Computed values

Compound, Symmetry, Theory, Hole effective mass mh* harmonically averaged over directions [m_e]
RbPbH₂ (rubidium lead hydride), No. 5, DFT-PBEsol, 1.190
WMo₂S₅Se, No. 156, DFT-PBEsol, 0.873